crystal & system & method & remark & average net atomic charge (Bader) per Si atom bonded to it before the recoil is applied [e] \\
\hline
(100) silicon substrate, originally bare with buckled dimers in a p(2×2) pattern, that has taken up 3.4 × 10¹⁴ Cl atoms cm⁻² & recoil ejection of Cl from the surface, outermost Cl coordinated to 1 Si of the surface, kicked straight out along the normal, lateral cell area 1.18 nm², 0 K & r2SCAN & Bader's method divides the host's own bonds unreliably & 0.73 \\